## a-MgSiO₃, reaction Si-O + NH3 → Si-NH2 + H-O of one molecule with one Si-O bond, single typical site: bond length 1.63 Å, Si under attack with 4 O neighbors, departing O with 2 Si neighbors and a bond angle of 125°
r2SCAN on r2SCAN+rVV10 geometries results
remark: barely checked against measurements; a learned potential made the glass; other bonds change too; probably about 0.2 eV too low, to judge by coupled cluster on molecules; the search is unsure in glasses with a metal
transition-state energy relative to the gas-phase molecule and pristine glass: 3.03 eV

## ferroelectric o-phase (Pca21) ZrO₂ (001) layer between two grounded Ti (0001) contacts, 8 cation planes thick, hcp Ti strained to fit the film, abrupt single-domain model, polarization counted from cubic fluorite, at the interface that the polarization points away from
r2SCAN+rVV10 results
remark: not checked against measurements; the film became distorted at an interface
d(outermost film cations–first electrode plane): 2.75 angstrom
electrode rumpling (first atomic layer): 0.31 angstrom
net Bader charge on the half of the electrode adjacent to the interface: 5.84 e/nm²
average Bader charge per O atom in the film's outermost O layer: -1.40 e
greatest out-of-plane protrusion of the film's O atoms past its interfacial cation layer: 1.70 angstrom

## polar Pca2₁ phase of HfO₂ with 6.25 cat.% Ti, (111) film, -3% biaxial strain, Hf₃₀Ti₂O₆₄ SQS cell, homogeneous polarization switching via the tetragonal phase
r2SCAN+rVV10 results
mean anion travel with respect to the cation sublattice: 0.607 angstrom
Z* of an anion averaged over its travel: -1.97 e

## bare (110) face of molybdenum, reaction Hf(NMe2)4 → C8H23HfN4* + H* (by C-H scission; Hf(NMe2)4 = tetrakis(dimethylamido)hafnium) at a full inhibitor layer of acetylacetone (enol) (bound by Hacac → C5H7O2* + ½ H2; 3.3 per nm²), cell footprint 1.54 nm², gas pressure set to 10 Pa
transition-state theory on optB88-vdW//r2SCAN+rVV10 results
remark: not checked against measurements; a product has no bond to the surface, and might desorb; with estimated vibrations
log10 of the backward rate constant (s⁻¹) at 250 °C: 1.8

## non-crystalline In–Ga–Zn oxide with [In]:[Ga]:[Zn] = 1:4:1, In atom (bonded to 6 O; to 5 O without the defect; 2.86 Å from the defect) at interstitial H (charge -1; as a hydroxyl; nearest metals Ga at 2.6 Å, In at 2.7 Å, In at 2.8 Å, In at 2.9 Å and Zn at 2.9 Å)
HSE06 on r2SCAN geometries results
remark: such values missed their lab check, which had only other elements; a learned potential made the glass; metals trap two of the electrons, and in HSE06 such forms are almost never as stable as charge +1; includes a lasting rearrangement of the glass
nuclear quadrupole interaction constant C_Q(¹¹⁵In): -211 MHz

## O + Se system (two neutral atoms in free space), lowest electronic state found, relative to the separated-atom limit
scalar-relativistic LDA results
remark: not checked against measurements
pair interaction energy at an interatomic distance of 0.15 Å: 9121.5 eV
pair interaction energy at an interatomic distance of 0.2 Å: 5231.4 eV
pair interaction energy at an interatomic distance of 0.25 Å: 3348.9 eV
pair interaction energy at an interatomic distance of 0.3 Å: 2238.9 eV
pair interaction energy at an interatomic distance of 0.35 Å: 1519.0 eV
pair interaction energy at an interatomic distance of 0.4 Å: 1058.8 eV

## solid Ru(C12H13)(C5H5) (C12H13 has SMILES C1=CC(CCc2ccc[cH-]2)=CC1), hypothetical molecular crystal built by substitution in the Fe analogue's structure, P21/c, 4 f.u. in the primitive cell, crystallographic disorder replaced by an ordered arrangement
PBE0-D4//rev-vdW-DF2 results
remark: the same calculation in rev-vdW-DF2 missed its lab check on differences between like compounds
ΔE_sub (static, no vibrations): 115.9 kJ mol⁻¹
heat of sublimation at 298 K (approximated as static energy − 2RT): 110.9 kJ mol⁻¹
D4 dispersion correction to the static sublimation energy: 121.2 kJ mol⁻¹

## Ti interstitial in a-TaN, relaxed from the largest voids, site-averaged
r2SCAN results
remark: not checked against measurements; a learned potential made the glass
solution energy relative to bulk Ti: -1.06 eV

## amorphous Si2N2O, reaction Si-O + NH3 → Si-NH2 + H-O of one molecule with one Si-O bond, at one 1.67 Å bond picked for a low product, with the attacked Si bonded to 2 O and 2 N, and the leaving O to 2 Si at an angle of 89° to the bond, with the molecule beside it, before it reacts
r2SCAN+rVV10 results
remark: a learned potential made the glass
Si–O distance (attacked atom to leaving atom): 1.68 angstrom
d(Si–N) between the attacked atom and the N from the molecule: 1.94 angstrom
distance between the N of the molecule and the transferred H: 1.03 angstrom
interatomic distance between the departing O and the migrating H: 2.78 angstrom

## non-crystalline In–Ga–Zn oxide with [In]:[Ga]:[Zn] = 1:2:1, O atom (bonded to 1 In, 2 Ga and 1 Zn; to 1 In and 3 Zn without the defect; 2.81 Å from the defect) at interstitial H (charge -1; as a hydroxyl; nearest metals Ga at 2.5 Å, Ga at 2.6 Å, Ga at 2.6 Å, In at 2.7 Å and Ga at 3.4 Å)
LAK on r2SCAN geometries results
remark: such values missed their lab check; a learned potential made the glass; metals trap two of the electrons, and in HSE06 such forms are almost never as stable as charge +1; includes a lasting rearrangement of the glass
¹⁷O quadrupole coupling constant (C_Q): -2.47 MHz

## hydrogenated a-SiCN containing 39 atom % H (Si₃₆N₂₂C₂₈H₅₄ supercell), reaction Si-N + H2S → Si-SH + H-N of one molecule with one Si-N bond, one representative reaction site, r(Si–N) = 1.73 Å, first shell of attacked Si: 2 N + 2 C, of leaving N: 1 H + 2 Si, at 121° and 123° from the N–Si bond
PBE0-D3(BJ) on r2SCAN+rVV10 geometries results
remark: the same calculation in r2SCAN+rVV10 missed its lab check on reaction energies; the glass is a bond-switching model; the attacked bond doesn't fully break
product-state energy with the free molecule plus empty glass as the zero of energy (negative = more stable): 0.73 eV

## Ru(Me-amd)2(CO)2 adsorbed on Ru(10-11), Me-amd: N,N'-dimethylacetamidinate
detailed balance with unit sticking on optB88-vdW//rev-vdW-DF2 results
remark: the same calculation in rev-vdW-DF2 missed its lab check on binding energies; some starts fell apart, so it may be short-lived
log10 of the rate constant for desorption in s⁻¹ at 200 °C: -30.7
log10 of the rate constant for desorption in s⁻¹ at 300 °C: -20.9
log10 of the rate constant for desorption in s⁻¹ at 400 °C: -14.1

## otherwise H-terminated Si(001)-(2×1), reaction GeH4(g) → GeH3* + H* (dissociative adsorption) at neighbouring atoms of two dimers in one row (bare Si and bare Si), 2.36 nm² slab cell
HSE06-D3(BJ)//r2SCAN+rVV10 results
remark: r2SCAN+rVV10 missed its lab check on barriers; the saddle may be that of another motion
activation energy with respect to the adsorbed reactant: 0.03 eV
transition-state energy relative to the separated reactants: -0.21 eV
barrier for the reverse reaction: 2.53 eV

## the gas-phase dissociative ionization e⁻ + InMe(iBu) → In(iBu)⁺ + CH3 + 2 e⁻
B2GP-PLYP-D3(BJ)//ωB97X-D3(BJ) results
remark: not checked against measurements
thermochemical threshold at 0 K: 7.79 eV

## non-crystalline In–Ga–Zn oxide with [In]:[Ga]:[Zn] = 2:2:1, O atom (of a hydroxyl; neighbours In at 2.15 Å (which has 5 O), In at 2.22 Å (7 O); H at 0.980 Å; 0.98 Å from the defect) at interstitial H (charge -1; as a hydroxyl; nearest metals Zn at 2.4 Å, In at 2.7 Å, In at 2.8 Å, Ga at 2.9 Å and In at 3.1 Å)
HSE06 ΔSCF on r2SCAN geometries results
remark: a learned potential made the glass; metals trap two of the electrons, and in HSE06 such forms are almost never as stable as charge +1; without the cell's charged background, about 0.2 eV higher per unit of positive charge
core-electron binding energy shift ΔCEBE of O 1s from the O mean in the defect-free film: 0.46 eV

## CuAuSn [I4/mmm], r2SCAN structure
PBEsol + Boltzmann transport with a constant mean free path results
remark: not checked against measurements
transverse orbital magnetoresistance ratio averaged over three axes for field times mean free path of 100 T nm: 1.9 %
transverse orbital magnetoresistance ratio averaged over three axes for field times mean free path of 1000 T nm: 41 %
orbital Δρ/ρ (B ∥ I, three-axis average, Bℓ = 100 T nm): 0.65 %
orbital Δρ/ρ (B ∥ I, three-axis average, Bℓ = 1000 T nm): 12 %